First-principles data

compound  space group  functional  linear specific heat coefficient including spin-orbit effects [mJ/(mol K²)]
orthorhombic In₅Pd₆Ba₃  Immm  PBEsol with the coupling to phonons, with spin-orbit coupling  26.65
rhombohedral Bi₂AsTe  R-3m  PBEsol with the coupling to phonons, with spin-orbit coupling  8.75